First-principles data

Q: What does optB88-vdW give for Zr4V2C3 (P31m) (on the lattice of Nb4V2C3)?
A: The DOS near E<sub>F</sub> (about ±0.2 eV) is 0.738 states/eV per atom.

Task: estimate the hybrid DFT (HSE06) result for tetragonal PtTe<sub>3</sub> (#123).
Answer: DOS near E<sub>F</sub> (about ±0.2 eV) 0.358 states/eV per atom

Q: What does PBEsol+SOC give for tetragonal GeO<sub>4</sub>V (#82)?
A: The DOS near E<sub>F</sub> (about ±0.2 eV) is 0.437 states/eV per atom, the maximum atom-resolved spin moment is 0.901 μB and the maximum absolute m<sub>orb</sub> over all atomic sites is 0.040 μB.

Task: estimate the DFT (r2SCAN) result for monoclinic AgAuS<sub>2</sub> (#12) (under uniaxial strain of +1% in the [100] direction).
Answer: DOS near E<sub>F</sub> (about ±0.2 eV) 0.090 states/eV per atom

Task: estimate the MS0 result for TaTi3C2N2 (P3m1) (on the lattice of TaMo3C2N2).
Answer: DOS near E<sub>F</sub> (about ±0.2 eV) 0.473 states/eV per atom

Q: What does DFT-PBEsol give for TiVAl2 (P4/mmm)?
A: The DOS near E<sub>F</sub> (about ±0.2 eV) is 0.728 states/eV per atom, the mean carrier speed at the Fermi energy is 3.246 10⁵ m/s, the direction-averaged Drude plasma frequency is 4.478 eV, the in-plane Drude plasma frequency is 4.267 eV, the intraband plasma frequency ω<sub>p</sub> (E ∥ c) is 4.873 eV and the orientation-averaged ρλ product is 10.50 10⁻¹⁶ Ω m².

Q: What does hybrid DFT (HSE06) give for orthorhombic Cu<sub>3</sub>Ni<sub>3</sub>Sn<sub>2</sub> (#69) (biaxial ε<sub>∥</sub> = -3%, (100) plane)?
A: The DOS near E<sub>F</sub> (about ±0.2 eV) is 0.346 states/eV per atom, the ΔE vs. the undeformed cell is 14.88 meV/atom and the average of the two in-plane principal stresses (tension taken as positive) is -6.418 GPa.

Q: What does DFT-PBEsol give for orthorhombic Ta<sub>3</sub>Zn<sub>2</sub>Zr (#42)?
A: The DOS near E<sub>F</sub> (about ±0.2 eV) is 0.813 states/eV per atom, the VRH shear modulus G is 71.85 GPa, the modulus of elasticity (Hill average) is 189.1 GPa, the direction-averaged Drude plasma frequency is 3.620 eV, the orientation-averaged ρλ product is 11.85 10⁻¹⁶ Ω m² and the polycrystalline Poisson's ratio ν (Hill average) is 0.316.

Task: estimate the TPSS result for hcp hafnium metal (#194).
Answer: DOS near E<sub>F</sub> (about ±0.2 eV) 0.785 states/eV per atom, mean carrier speed at the Fermi energy 4.021 10⁵ m/s, direction-averaged Drude plasma frequency 4.221 eV, in-plane Drude plasma frequency 4.131 eV, intraband plasma frequency ω<sub>p</sub> (E ∥ c) 4.394 eV and orientation-averaged ρλ product 13.71 10⁻¹⁶ Ω m²

Task: estimate the DFT (r2SCAN) result for tetragonal iron platinum (#129) (remark: doubtful: it relaxed to a cell whose proportions differ from the given one's by over 8%).
Answer: DOS near E<sub>F</sub> (about ±0.2 eV) 0.605 states/eV per atom, mean carrier speed at the Fermi energy 4.160 10⁵ m/s, spin polarization near the Fermi level -61.68 % and maximum atom-resolved spin moment 3.189 μB
Experimentally, FePt (chemically ordered) has an ordered moment of 2.8 μB (for Fe, neutron diffraction).

Q: What does DFT (r2SCAN) give for NbV2Au3 (P4/mmm) (remark: doubtful: the average over energy may be far from the value at the Fermi level itself, and can even change the other way)?
A: The DOS near E<sub>F</sub> (about ±0.2 eV) is 1.002 states/eV per atom.

Task: estimate the DFT (r2SCAN) result for CsCl-type CuPd (at a pressure of 16 GPa).
Answer: DOS near E<sub>F</sub> (about ±0.2 eV) 0.774 states/eV per atom and mean carrier speed at the Fermi energy 3.652 10⁵ m/s

Q: What does HSE12+SOC give for trigonal As<sub>2</sub>C<sub>2</sub>Nb<sub>3</sub>Ta (#156) (at the lattice parameters of TaNb<sub>3</sub>C<sub>2</sub>P<sub>2</sub>)?
A: The DOS near E<sub>F</sub> (about ±0.2 eV) is 0.240 states/eV per atom.

Q: What does LDA (VWN) give for hexagonal PtRhRu<sub>4</sub> (#187)?
A: The DOS near E<sub>F</sub> (about ±0.2 eV) is 1.067 states/eV per atom.

Q: What does DFT (LDA) give for tetragonal AuPd<sub>2</sub> (#139)?
A: The DOS near E<sub>F</sub> (about ±0.2 eV) is 1.350 states/eV per atom and the mean carrier speed at the Fermi energy is 3.028 10⁵ m/s.

Q: What does AM05 give for CaSc$_{2}$AlO (P4/mmm)?
A: The DOS near E<sub>F</sub> (about ±0.2 eV) is 0.496 states/eV per atom.